compound; symmetry; functional; result
Y2H2FBr3; P3m1; HSE06+D3; computed direct band gap 4.830 eV
YNi3B2; P6/mmm; HSE06; electronic DOS in a window of about ±0.2 eV centered on the Fermi energy 0.297 states/eV per atom